r2SCAN+D4 run on 1T'-TaTe2 (space group C2/m), element: Li finished: calculated band gap once filled with Li = 0.19 eV
r2SCAN+U run on K3V3O8 (space group No. 164) finished: calculated band gap once filled with Li = 1.28 eV
r2SCAN+U run on murdochite-type Ni6MnO8 finished: calculated band gap once filled with Li = 0.98 eV